With SevenNet-0 (machine-learned potential), we obtain for a Cd-on-Au substitution (Cd_{Au}) in monoclinic Al2CuAu (No. 11) (1 out of 8) an energy of substitution of 1.0 eV.
Calculations on a Ga-on-Al substitution (Ga_{Al}) in tetragonal AlZnPt6 (No. 123) (1 out of 4) with PET-MAD-S 1.6 (machine-learned potential) yield an energy of substitution of 1.1 eV.
Calculations on N substituting for O in stishovite (SiO2) (P42/mnm) (1 in 16) with SevenNet-0 (machine-learned potential) yield an energy of substitution of 4.9 eV.
With DFT-PBEsol, we obtain for Zn substituting for Cu in Cu (Fm-3m) (1 in 27) (remark: doubtful) an energy of substitution of -0.2 eV.